Simulation summary

Task: estimate the PBE0-D3(BJ)//ωB97X-D3(BJ) result for the gas-phase dissociation SnCl(NH2)3 → SnCl(NH2)2 + NH2 (remark: not checked against measurements).
Answer: bond dissociation energy D_0 2.94 eV

Task: estimate the B2GP-PLYP-D3(BJ)//ωB97X-D3(BJ) result for the removal of one oxygen atom from an isolated SnOBr molecule to leave SnBr (remark: not checked against measurements).
Answer: bond dissociation energy D_0 3.27 eV

Q: What does CCSD(T)//ωB97X-D3(BJ) give for gas-phase TiF homolysis to Ti and F (remark: not checked against measurements; a ground state's spin is unsure)?
A: The bond dissociation energy D_0 is 5.70 eV.

Q: What does PBE0-D3(BJ)//ωB97X-D3(BJ) give for the removal of one chlorine atom from an isolated HfCl$_3$(O$_2$CH) molecule to leave HfCl$_2$(O$_2$CH) (remark: not checked against measurements)?
A: The bond dissociation energy D_0 is 5.13 eV.

Task: estimate the ωB97M-V//ωB97X-D3(BJ) result for the gas-phase dissociation Sc(NH2) → Sc + NH2 (remark: not checked against measurements).
Answer: bond dissociation energy D_0 3.58 eV

Task: estimate the r2SCAN-D4//ωB97X-D3(BJ) result for the gas-phase dissociation NiCl2(OMe2) → NiCl2 + Me2O (remark: not checked against measurements).
Answer: bond dissociation energy D_0 0.83 eV

Q: What does ωB97M-V//ωB97X-D3(BJ) give for the removal of one hydrogen atom from an isolated PHCl$_2$ molecule to leave PCl$_2$ (remark: not checked against measurements)?
A: The bond dissociation energy D_0 is 3.06 eV.

Task: estimate the ωB97M-V//ωB97X-D3(BJ) result for the removal of one fluorine atom from an isolated GeF$_3$I molecule to leave GeF$_2$I (remark: not checked against measurements).
Answer: bond dissociation energy D_0 5.04 eV

Task: estimate the r2SCAN-D4//ωB97X-D3(BJ) result for the gas-phase dissociation HfCpMe2 → HfMe2 + Cp (remark: not checked against measurements; the spin-orbit correction may lower a closed shell slightly too much).
Answer: bond dissociation energy D_0 4.42 eV

Task: estimate the PBE0-D3(BJ)//ωB97X-D3(BJ) result for the gas-phase dissociation c-C3F6 → C3F5 (SMILES F[C]1C(F)(F)C1(F)F) + F (parent molecule: hexafluorocyclopropane) (remark: not checked against measurements).
Answer: bond dissociation energy D_0 4.84 eV

Task: estimate the ωB97M-V//ωB97X-D3(BJ) result for the removal of one hydrogen atom from an isolated SbH$_2$(NH$_2$) molecule to leave SbH(NH$_2$) (remark: not checked against measurements).
Answer: bond dissociation energy D_0 2.67 eV

Q: What does PBE0-D3(BJ)//ωB97X-D3(BJ) give for the gas-phase dissociation Ru(cod) → Ru + cod (cod: 1,5-cyclooctadiene) (remark: not checked against measurements; an atom's spin-orbit lowering may be too small)?
A: The bond dissociation energy D_0 is 3.00 eV.

Q: What does ωB97M-V//ωB97X-D3(BJ) give for the gas-phase dissociation MoCl4(NH2) → MoCl4 + NH2 (remark: not checked against measurements)?
A: The bond dissociation energy D_0 is 2.04 eV.

Q: What does B2GP-PLYP-D3(BJ)//ωB97X-D3(BJ) give for the gas-phase dissociation InMe2(NHtBu) → InMe2 + NHtBu (remark: not checked against measurements)?
A: The bond dissociation energy D_0 is 3.04 eV.

Q: What does r2SCAN-D4//ωB97X-D3(BJ) give for the removal of one chlorine atom from an isolated ZnCl$_2$(AsH$_3$) molecule to leave ZnCl(AsH$_3$) (remark: not checked against measurements)?
A: The bond dissociation energy D_0 is 4.46 eV.

Q: What does CCSD(T)//ωB97X-D3(BJ) give for the gas-phase dissociation SiMe(OH)2 → Si(OH)2 + CH3 (remark: not checked against measurements)?
A: The bond dissociation energy D_0 is 1.67 eV.

Task: estimate the B2GP-PLYP-D3(BJ)//ωB97X-D3(BJ) result for the gas-phase dissociation Al(EtCp) → Al + EtCp (remark: not checked against measurements).
Answer: bond dissociation energy D_0 3.93 eV

Task: estimate the r2SCAN-D4//ωB97X-D3(BJ) result for the gas-phase dissociation Si(SiMe3)Cl2 → SiCl2 + SiMe3 (remark: not checked against measurements).
Answer: bond dissociation energy D_0 1.92 eV

Q: What does PBE0-D3(BJ)//ωB97X-D3(BJ) give for the gas-phase dissociation ScCl3(NH3) → ScCl3 + NH3 (remark: not checked against measurements)?
A: The bond dissociation energy D_0 is 1.56 eV.

Q: What does ωB97M-V//ωB97X-D3(BJ) give for the removal of one fluorine atom from an isolated SiF(NH$_2$)$_3$ molecule to leave Si(NH$_2$)$_3$ (remark: not checked against measurements)?
A: The bond dissociation energy D_0 is 7.09 eV.

Task: estimate the ωB97M-V//ωB97X-D3(BJ) result for the gas-phase dissociation SnMeF2 → SnF2 + CH3 (remark: not checked against measurements).
Answer: bond dissociation energy D_0 0.76 eV

Task: estimate the r2SCAN-D4//ωB97X-D3(BJ) result for the gas-phase dissociation ZrH2Cl2 → ZrH2Cl + Cl (remark: not checked against measurements; a structure keeps a stray imaginary mode).
Answer: bond dissociation energy D_0 5.25 eV

Q: What does r2SCAN-D4//ωB97X-D3(BJ) give for the Cr(CO)$_4$ + CO dissociation channel of the isolated Cr(CO)$_5$ molecule (remark: not checked against measurements)?
A: The bond dissociation energy D_0 is 1.86 eV.

Task: estimate the ωB97M-V//ωB97X-D3(BJ) result for the gas-phase dissociation SiF2(NEtMe) → SiF2 + NEtMe (remark: not checked against measurements).
Answer: bond dissociation energy D_0 1.82 eV

Q: What does ωB97M-V//ωB97X-D3(BJ) give for the gas-phase dissociation WCl5(SMe2) → WCl5 + Me2S (remark: not checked against measurements)?
A: The bond dissociation energy D_0 is 0.97 eV.

Task: estimate the PBE0-D3(BJ)//ωB97X-D3(BJ) result for the gas-phase dissociation AsH2(OSiMe3) → AsH2 + OSiMe3 (remark: not checked against measurements).
Answer: bond dissociation energy D_0 3.30 eV

Task: estimate the ωB97M-V//ωB97X-D3(BJ) result for the gas-phase dissociation InMe(acac) → InMe + acac (acac: acetylacetonato) (remark: not checked against measurements).
Answer: bond dissociation energy D_0 2.38 eV

Q: What does CCSD(T)//ωB97X-D3(BJ) give for the Ru(C$_2$H$_4$) + CO dissociation channel of the isolated Ru(C$_2$H$_4$)(CO) molecule (remark: not checked against measurements; some of this molecule's thresholds have a large triples correction; a ground state's spin is unsure)?
A: The bond dissociation energy D_0 is 2.11 eV.

Q: What does B2GP-PLYP-D3(BJ)//ωB97X-D3(BJ) give for the gas-phase dissociation SiF(OMe) → SiF + OCH3 (remark: not checked against measurements)?
A: The bond dissociation energy D_0 is 4.97 eV.

Q: What does CCSD(T)//ωB97X-D3(BJ) give for the gas-phase dissociation AlH2(iBu) → AlH(iBu) + H (remark: not checked against measurements)?
A: The bond dissociation energy D_0 is 3.60 eV.

Q: What does PBE0-D3(BJ)//ωB97X-D3(BJ) give for the gas-phase dissociation ZrCl3(NHMe) → ZrCl3 + NHMe (remark: not checked against measurements)?
A: The bond dissociation energy D_0 is 3.94 eV.

Task: estimate the CCSD(T)//ωB97X-D3(BJ) result for the gas-phase dissociation i-C4H10 → iBu + H (parent molecule: isobutane) (remark: not checked against measurements).
Answer: bond dissociation energy D_0 4.32 eV